Computed values

compound & space group & functional & longest distance from Sr to its first shell of neighbours [Å] \\
\hline
Bi2Sr2O4BrCl & Amm2 & DFT-PBE & 2.506 \\